DFT results

crystal  system  functional  remark  result
clean Ge(001)-(2×1) under −3.0% biaxial strain  reaction Ge2H6(g) → GeH3* + GeH3* (dissociative adsorption; the two halves go to facing atoms of two dimer rows) at whichever two nearby dimer atoms give the lowest path (bare Ge and bare Ge), 2.41 nm² cell  r2SCAN+rVV10  -  change in activation energy on including ZPE, with the adsorbed state as the initial state 0.01 eV; ZPE correction to the apparent activation barrier, measured from the separated reactants 0.01 eV; ZPE(adsorbed state before reaction) − ZPE(separated reactants) 0.00 eV; ZPE(product) − ZPE(separated reactants) 0.03 eV
Si(100)-(2×1) slab fully H-capped at the dimers, one H per dimer atom  etch step H2O2(g) → H2O (near the surface, with no covalent bond to it) + O (on a further Si and a further Si), with the surface's Si-Si parted (the first reaction of H2O2 near the Si-Ge back bond of (*Ge)2(*SiH)SiH; Ge in place of two of the site's Si neighbours), 1.18 nm² cell  r2SCAN+rVV10  -  ZPE(TS) − ZPE(adsorbed state) -0.05 eV; zero-point vibrational energy correction to the TS energy, with separated reactants as the zero of energy -0.01 eV; ZPE correction to E_ads before reaction 0.04 eV; ZPVE correction to ΔE_rxn (product relative to separated reactants) 0.03 eV
otherwise hydrogen-covered silicon (001)-(2×1) surface with SB steps in the rebonded configuration  reaction PH3(g) → PH2* + H* (dissociative adsorption; PH2 goes to the Si atom and H to the Ge atom) at two neighbouring rebonded atoms at a step's foot (bare Si and bare Ge), 4.73 nm² cell  r2SCAN+rVV10  -  change in activation energy on including ZPE, with the adsorbed state as the initial state -0.11 eV; ZPE correction to the apparent activation barrier, measured from the separated reactants -0.02 eV; ZPE(adsorbed state before reaction) − ZPE(separated reactants) 0.09 eV; ZPE(product) − ZPE(separated reactants) 0.05 eV
OH-terminated a-HfO₂, 6.7 OH/nm²  etch step *Hf + *OH + HF(g) + H2O(g) → *Hf-F + H2O(g) + H2O(g) (HF turning OH into H2O, with H2O as the proton's relay), 1.19 nm² cell  r2SCAN+rVV10  one patch of a glass that a learned potential made  ZPE(TS) − ZPE(adsorbed state) -0.06 eV; zero-point vibrational energy correction to the TS energy, with separated reactants as the zero of energy 0.10 eV; ZPE correction to ΔE_coads of both molecules before reaction 0.16 eV; zero-point vibrational energy correction to the overall reaction energy, separated reactants to separated products 0.00 eV
β-phase Ga₂O₃(010) surface after hydroxylation, with areal densities of 5.8 nm⁻² for terminal OH and 5.8 nm⁻² for bridging OH  reaction O-H* + (O)2GaMe* → (O)3Ga* + CH4 (later ligand exchange; following O-H* + GaMe3 → O-GaMe2* + CH4 and then O-H* + O-GaMe2* → (O)2GaMe* + CH4; the grafted Ga is bonded to two O and two OH of the surface), 1.37 nm² cell  r2SCAN+rVV10  -  zero-point energy difference between transition state and initial state -0.14 eV; ZPE correction to the reaction energy, with separated products as the final state -0.06 eV
hydroxylated (0001) surface of hexagonal La₂O₃ with 10.0 OH groups per nm²  reaction O-H* + O-HfCl3* → (O)2HfCl2* + HCl (later ligand exchange; following O-H* + HfCl4 → O-HfCl3* + HCl; the grafted Hf is bonded to one O and two OH of the surface), 1.20 nm² cell  r2SCAN+rVV10  the saddle may be that of another motion  zero-point energy difference between transition state and initial state -0.14 eV
clean Si(001)-(2×1) with one Sb atom in the nearest equivalent top-layer site not bonded to the reaction site  reaction BH3(g) → BH2* + H* (dissociative adsorption) at the two atoms of one dimer (bare Si and bare Si), 2.36 nm² cell  r2SCAN+rVV10  -  change in activation energy on including ZPE, with the adsorbed state as the initial state -0.05 eV; ZPE correction to the apparent activation barrier, measured from the separated reactants 0.06 eV; ZPE(adsorbed state before reaction) − ZPE(separated reactants) 0.10 eV; ZPE(product) − ZPE(separated reactants) 0.07 eV
OH-terminated a-SiO₂, 4.1 OH/nm²  etch step (*O)SiF3 + HF(g) + HF(g) → *OH + HF(g) + SiF4(g) (HF breaking the last Si-O back bond, with a second HF as the proton's relay; once the site has reacted with 2 HF), at a site where one Si atom starts bonded to F at 1.56, F at 1.57, F at 1.57, O at 1.60 Å, 1.45 nm² cell  r2SCAN+rVV10  one patch of a glass that a learned potential made; one site of one small amorphous model; the surface is metastable, as it has a lower form  ZPE(TS) − ZPE(adsorbed state) -0.06 eV; zero-point vibrational energy correction to the TS energy, with separated reactants as the zero of energy 0.09 eV; ZPE correction to ΔE_coads of both molecules before reaction 0.15 eV; zero-point vibrational energy correction to the overall reaction energy, separated reactants to separated products 0.08 eV
bare NiSi(010) surface, indexed in Pnma with b as the shortest axis  etch step CH3Cl(g) → CH3 (on 1 Si) + Cl (on 1 Si) (CH3Cl breaking its C-Cl bond), 1.13 nm² cell  r2SCAN+rVV10  a structure isn't fully relaxed; the surface is metastable, as it has a lower form  ZPE(TS) − ZPE(adsorbed state) -0.08 eV; zero-point vibrational energy correction to the TS energy, with separated reactants as the zero of energy -0.05 eV
β-Si3N4(0001) with 6.0 NH2 and 6.0 NH per nm²  reaction N-H* + SiH2I2 → N-SiH2I* + HI (first ligand exchange), 1.50 nm² cell  r2SCAN+rVV10  -  change in activation energy on including ZPE, with the adsorbed state as the initial state 0.01 eV; ZPE correction to the apparent activation barrier, measured from the separated reactants 0.08 eV; ZPE(adsorbed state before reaction) − ZPE(separated reactants) 0.07 eV; zero-point vibrational energy (ZPVE) correction to the reaction energy between separated reactants and separated products -0.14 eV
(111) surface of gold carrying 3.4 Br per nm² on the terrace  etch step *AuBr + *Br → AuBr2(g) (the Au is an adatom, and takes Br from the terrace), 1.16 nm² cell  r2SCAN+rVV10  -  ΔZPE‡ 0.00 eV
clean β2(2×4) reconstruction of GaAs(001)  reaction H2O(g) → OH* + H* (dissociative adsorption) at the two atoms of one dimer (bare As and bare As), the dimer is a top one, 2.55 nm² cell  r2SCAN+rVV10  -  change in activation energy on including ZPE, with the adsorbed state as the initial state -0.17 eV; ZPE correction to the apparent activation barrier, measured from the separated reactants -0.08 eV; ZPE(adsorbed state before reaction) − ZPE(separated reactants) 0.09 eV; ZPE(product) − ZPE(separated reactants) -0.01 eV
bare amorphous InGaZnO4  reaction Ta(NMe2)5 → Ta(NMe2)4* + NMe2* (dissociative adsorption), 1.16 nm² cell  r2SCAN+rVV10  one patch of a glass that a learned potential made; other bonds change too  change in activation energy on including ZPE, with the adsorbed state as the initial state 0.00 eV; ZPE correction to the apparent activation barrier, measured from the separated reactants 0.01 eV; ZPE(product) − ZPE(separated reactants) 0.02 eV
H-saturated 4H-SiC(0001) with single-bilayer steps  reaction SiH3(g) + H* → SiH4(g) (abstraction by a radical) at a surface C atom at a step's edge, 2.62 nm² cell  r2SCAN+rVV10  -  change in activation energy on including ZPE, with the adsorbed state as the initial state -0.12 eV; ZPE correction to the apparent activation barrier, measured from the separated reactants -0.09 eV; ZPE(adsorbed state before reaction) − ZPE(separated reactants) 0.02 eV; zero-point vibrational energy (ZPVE) correction to the reaction energy between separated reactants and separated products -0.03 eV
bare Ir(111)  etch step CHF3(g) → CHF2 (on 1 Ir) + F (on 1 Ir) (CHF3 breaking its C-F bond), 1.02 nm² cell  r2SCAN+rVV10  a structure isn't fully relaxed  ZPE(TS) − ZPE(adsorbed state) -0.10 eV; zero-point vibrational energy correction to the TS energy, with separated reactants as the zero of energy -0.09 eV
fluorinated bixbyite In2O3(111), with 3.4 F per nm²  ligand transfer F* + SiCl4 → Cl* + SiFCl3, which hands Cl to a top In atom (originally bonded to 3 O and 3 F), 1.78 nm² cell  r2SCAN+rVV10  -  ZPE(TS) − ZPE(adsorbed state) 0.01 eV; zero-point vibrational energy correction to the TS energy, with separated reactants as the zero of energy 0.03 eV; ZPE correction to E_ads before reaction 0.02 eV; zero-point vibrational energy correction to the overall reaction energy, separated reactants to separated products 0.02 eV